Computed values

am-Al2O3 with a surface F concentration of 7.2 at./nm², surface Al atom (bonded to 5 O, and to F of the adsorbate; 5.5 Å below the adsorbate-free surface's top heavy atom) beside reacted HF (split into F (on Al) and H (on O)), coverage 0.90 per nm² by r2SCAN on r2SCAN+rVV10 geometries (remark: one small patch, and a learned potential made the glass; the surface is metastable, as it has a lower form; other products may be lower) → ground-state Bader charge of Al 2.52 e, Bader charge on Al in the core-hole state, including the charge of the hole 2.99 e